Formula & Symmetry & Functional & Net moment [μB/atom] \\
\hline
SrNi$_2$As$_2$O$_8$ & No. 148 & DFT-r2SCAN & 0.0 \\
SrFeO$_2$ & No. 123 & DFT-r2SCAN & 1.0 \\